{"compound": "diniobium nitride", "space_group": "P3̄1m, no. 162", "system": "point defect Clᵢ, another low-lying site, Cl displaces N and occupies its site, adjacent to 6 Nb (host N off the lattice sites), 0.04 Å from the nearest ideal N site", "method": "r2SCAN", "remark": "not checked against measurements; the lowest interstitial has a host atom off its site, which may take a high barrier to reach", "relative energy (above r2SCAN's most stable site, which has Cl next to 6 Nb and 1 N, host N displaced off the lattice sites; without zero-point energy) [eV]": 0.01}